Computed values

crystal & space group & method & remark & result \\
\hline
orthorhombic IrPtNiSi3 & Pmm2 & PET-OMat-S (machine-learned potential) & without LO-TO splitting & ω_max(Γ) 431 cm^-1 \\
monoclinic WMoRu5Ir & C2 & HSE & doubtful: it includes the strain energy of another functional's geometry & relative energy vs. Amm2 ordering 0.326 meV per atom \\